DFT results

According to optB86b-vdW, a bilayer of ZrSSe (S-Zr-Se from the bottom) on ZrSSe (Se-Zr-S from the bottom) in AcB AcB stacking (sites lettered from the bottom, anions in capitals) (remark: not checked against measurements) has a valence band maximum relative to the vacuum above of -5.946 eV and a conduction band minimum relative to the vacuum above of -5.395 eV.
According to r2SCAN meta-GGA, a SnS-type SnSiSeTe monolayer with Si and Se on top and Sn and Te on the bottom (relaxed from a polar start) (remark: not checked against measurements; another form is lower than the polar one) has a valence band maximum relative to the vacuum above of -5.446 eV and a conduction band minimum relative to the vacuum above of -4.322 eV.
According to r2SCAN+rVV10, a parallel bilayer of CdI2-type ZnBr2 on HfSe2 in AbC AbC stacking (sites lettered from the bottom, anions in capitals, strained to a common lattice) (remark: not checked against measurements) has a valence band maximum relative to the vacuum above (at Γ) of -5.791 eV, a share of the valence band maximum on layer 1 from the bottom of 100 %, a share of the valence band maximum on layer 2 from the bottom of 0.00 %, a conduction band minimum relative to the vacuum above (at M) of -4.894 eV, a share of the conduction band minimum on layer 1 from the bottom of 99 % and a share of the conduction band minimum on layer 2 from the bottom of 1 %.
According to rev-vdW-DF2 with spin-orbit coupling, a bilayer of GaSe-type Ga2SSe (Se-Ga-Ga-S from the bottom) on GaSe in AbbA BaaB stacking (sites lettered from the bottom, anions in capitals, strained to a common lattice) (remark: not checked against measurements) has a valence band maximum relative to the vacuum above (at 0.17 of the way from Γ to K) of -5.975 eV, a share of the valence band maximum on layer 1 from the bottom of 47 %, a share of the valence band maximum on layer 2 from the bottom of 53 %, a conduction band minimum relative to the vacuum above (at Γ) of -4.508 eV, a share of the conduction band minimum on layer 1 from the bottom of 30 % and a share of the conduction band minimum on layer 2 from the bottom of 70 %.
At the r2SCAN+rVV10 level, a bilayer of GaSe-type GaInS2 (S-In-Ga-S from the bottom) on PtSe2 in AbC BaaB stacking (sites lettered from the bottom, anions in capitals, strained to a common lattice) (remark: not checked against measurements) shows a valence band maximum relative to the vacuum above (at 0.24 of the way from Γ to K) of -5.501 eV, a share of the valence band maximum on layer 1 from the bottom of 82 %, a share of the valence band maximum on layer 2 from the bottom of 18 %, a conduction band minimum relative to the vacuum above (at 0.48 of the way from Γ to M) of -3.947 eV, a share of the conduction band minimum on layer 1 from the bottom of 94 % and a share of the conduction band minimum on layer 2 from the bottom of 6 %.
At the r2SCAN meta-GGA level, a monolayer of AlGaSe3 adopting the α-In2Se3 structure, layer sequence Se–Ga–Se–Al–Se from top to bottom (relaxed from a polar start, fourfold metal below and sixfold above) (remark: not checked against measurements; another form is lower than the polar one) shows a valence band maximum relative to the vacuum above of -6.387 eV and a conduction band minimum relative to the vacuum above of -4.932 eV.
At the rev-vdW-DF2 level, a bilayer of GaSe-type GaInTe2 (Te-Ga-In-Te from the bottom) on GaSe-type GaInTe2 (Te-In-Ga-Te from the bottom) in AbbA CbbC stacking (sites lettered from the bottom, anions in capitals) (remark: not checked against measurements) shows a valence band maximum relative to the vacuum above of -5.154 eV and a conduction band minimum relative to the vacuum above of -4.461 eV.
According to HSE06 on r2SCAN+rVV10 geometries, a bilayer of ZrSSe (Se-Zr-S from the bottom) on ZrSe2 in AbC AbC stacking (sites lettered from the bottom, anions in capitals, strained to a common lattice) (remark: not checked against measurements) has a valence band maximum relative to the vacuum above (at Γ) of -6.044 eV, a share of the valence band maximum on layer 1 from the bottom of 99 %, a share of the valence band maximum on layer 2 from the bottom of 1 %, a conduction band minimum relative to the vacuum above (at M) of -4.980 eV, a share of the conduction band minimum on layer 1 from the bottom of 69 % and a share of the conduction band minimum on layer 2 from the bottom of 31 %.
At the r2SCAN+rVV10 level, a bilayer of H-WSeTe (Se-W-Te from the bottom) on H-WSeTe (Te-W-Se from the bottom) in AbA BcB stacking (sites lettered from the bottom, anions in capitals) (remark: not checked against measurements) shows a valence band maximum relative to the vacuum above (at Γ) of -4.323 eV, a share of the valence band maximum on layer 1 from the bottom of 47 %, a share of the valence band maximum on layer 2 from the bottom of 53 %, a conduction band minimum relative to the vacuum above (at K) of -3.364 eV, a share of the conduction band minimum on layer 1 from the bottom of 100 % and a share of the conduction band minimum on layer 2 from the bottom of 0.00 %.
According to optB86b-vdW, AbBcBbA BcCaCcB-stacked bilayer MoGe2N4 with parallel layer orientation (sites lettered from the bottom, anions in capitals) (remark: not checked against measurements) has a valence band maximum relative to the vacuum above of -5.552 eV and a conduction band minimum relative to the vacuum above of -4.698 eV.
At the PBEsol with spin-orbit coupling level, a monolayer of HfOBr2 isostructural with NbOI2 (relaxed from a polar start) (remark: not checked against measurements; it has no polar well) shows a valence band maximum relative to the vacuum above (at Γ) of -6.581 eV and a conduction band minimum relative to the vacuum above (at Γ) of -4.507 eV.
At the optB86b-vdW level, a bilayer of GaSe-type Ga2SSe (Se-Ga-Ga-S from the bottom) on GaS in AbbA CaaC stacking (sites lettered from the bottom, anions in capitals, strained to a common lattice) (remark: not checked against measurements) shows a valence band maximum relative to the vacuum above of -6.152 eV and a conduction band minimum relative to the vacuum above of -4.327 eV.
According to HSE06 on r2SCAN+rVV10 geometries, a monolayer of TaOI2 isostructural with NbOI2 (relaxed from a polar start) (remark: not checked against measurements; it has no polar well) has a valence band maximum relative to the vacuum above (at X) of -5.651 eV and a conduction band minimum relative to the vacuum above (at Y) of -3.834 eV.
According to HSE06 on r2SCAN+rVV10 geometries, a bilayer of GaSe-type GaInS2 (S-In-Ga-S from the bottom) on SnS2 in AbC BccB stacking (sites lettered from the bottom, anions in capitals, strained to a common lattice) (remark: not checked against measurements) has a valence band maximum relative to the vacuum above (at 0.28 of the way from Γ to K) of -6.623 eV, a share of the valence band maximum on layer 1 from the bottom of 14 %, a share of the valence band maximum on layer 2 from the bottom of 86 %, a conduction band minimum relative to the vacuum above (at M) of -4.560 eV, a share of the conduction band minimum on layer 1 from the bottom of 98 % and a share of the conduction band minimum on layer 2 from the bottom of 2 %.
At the optB86b-vdW level, a parallel bilayer of GaSe-type InS in AbbA BccB stacking (sites lettered from the bottom, anions in capitals) (remark: not checked against measurements) shows a valence band maximum relative to the vacuum above of -6.283 eV and a conduction band minimum relative to the vacuum above of -4.918 eV.
According to PBEsol with spin-orbit coupling, an AlInS2Se monolayer of the α-In2Se3 structure type, stacked S-Al-Se-In-S upward from the bottom (the polar form is the one with its fourfold metal below, in the reversed form with its fourfold metal above, on the polar form's lattice) (remark: not checked against measurements) has a valence band maximum relative to the vacuum above (at Γ) of -5.395 eV and a conduction band minimum relative to the vacuum above (at Γ) of -4.082 eV.